Simulation summary

According to r2SCAN with a full core hole, the O atom (of those within 4 Å) whose 1s level changes most at an O vacancy (charge +2) in low-density amorphous InGaZnO4 (4.75 g/cm³) (remark: such values missed their lab check; a learned potential made the glass; some sites aren't minima in HSE06; some sites include a lasting rearrangement of the glass) has a standard deviation (1σ) of the O K-edge absorption centroid shift over 36 sites of 0.22 eV, a shift of the intensity-weighted mean energy of the oxygen K-edge absorption from the same atom's defect-free value, averaged across the 3 sites where the absorber is bound to 2 Ga and 1 Zn of 0.01 eV, a shift of the intensity-weighted mean energy of the oxygen K-edge absorption from the same atom's defect-free value, averaged across the 5 sites where the absorber is bound to 2 In and 1 Ga of 0.01 eV, a shift of the intensity-weighted mean energy of the oxygen K-edge absorption from the same atom's defect-free value, averaged across the 3 sites where the absorber is bound to 3 In and 1 Zn of -0.25 eV, a shift of the intensity-weighted mean energy of the oxygen K-edge absorption from the same atom's defect-free value, averaged across the 6 sites where the absorber is bound to 1 In and 2 Ga of -0.12 eV and a shift of the O K-edge absorption centroid relative to the same atom without the defect, mean over the 5 sites bonded to 1 In, 1 Ga and 1 Zn of -0.08 eV.

According to r2SCAN with a full core hole, the O atom (of those within 4 Å) whose 1s level changes most at an O vacancy (charge 0) in amorphous oxide of In and Zn in the atomic ratio 2:1 (remark: such values missed their lab check; a learned potential made the glass; some sites may ionize in a larger cell; some sites aren't minima in HSE06; some sites include a lasting rearrangement of the glass) has a standard deviation (1σ) of the O K-edge absorption centroid shift over 23 sites of 0.15 eV, an O K-edge XAS centroid shift versus the same atom in the defect-free cell, averaged over 7 sites with 3 In neighbours of -0.02 eV, a shift of the intensity-weighted mean energy of the oxygen K-edge absorption from the same atom's defect-free value, averaged across the 6 sites where the absorber is bound to 3 In and 1 Zn of -0.11 eV and an O K-edge XAS centroid shift versus the same atom in the defect-free cell, averaged over 5 sites with 4 In neighbours of -0.14 eV.

According to r2SCAN with a full core hole, a hydroxyl's O at interstitial H (charge +1) in In-Ga-Zn oxide (amorphous, 1:3:2 metal atomic ratio) (remark: such values missed their lab check; a learned potential made the glass; some sites include a lasting rearrangement of the glass) has a standard deviation (1σ) of the O K-edge absorption centroid shift over 35 sites of 0.25 eV, an O K-edge XAS centroid shift versus the same atom in the defect-free cell, averaged over 3 sites with 2 Ga neighbours of 0.79 eV, a shift of the intensity-weighted mean energy of the oxygen K-edge absorption from the same atom's defect-free value, averaged across the 5 sites where the absorber is bound to 1 Ga and 1 Zn of 0.84 eV, a shift of the intensity-weighted mean energy of the oxygen K-edge absorption from the same atom's defect-free value, averaged across the 3 sites where the absorber is bound to 1 Ga and 2 Zn of 1.06 eV, a shift of the intensity-weighted mean energy of the oxygen K-edge absorption from the same atom's defect-free value, averaged across the 6 sites where the absorber is bound to 1 In and 1 Ga of 0.97 eV and a shift of the O K-edge absorption centroid relative to the same atom without the defect, mean over the 4 sites bonded to 1 In, 1 Ga and 1 Zn of 0.73 eV.